V2Ba3O7 (space group I4/mmm)
functional: constrained RPA (on r2SCAN's bands without spin)
constrained-RPA Hund's rule coupling in the frontier d manifold: 0.41 eV
ratio of the intersite electron-transfer energy cost to the hopping-induced orbital broadening: 1.25
frontier d-band interaction-to-bandwidth ratio U/W (cRPA): 1.51
partially screened Coulomb interaction U of the frontier d bands (cRPA): 3.4 eV

NbK2Se3 (space group C2/m)
functional: constrained RPA (on r2SCAN's bands without spin)
constrained-RPA Hund's rule coupling in the frontier d manifold: 0.22 eV
ratio of the intersite electron-transfer energy cost to the hopping-induced orbital broadening: 1.15
frontier d-band interaction-to-bandwidth ratio U/W (cRPA): 1.61
partially screened Coulomb interaction U of the frontier d bands (cRPA): 1.9 eV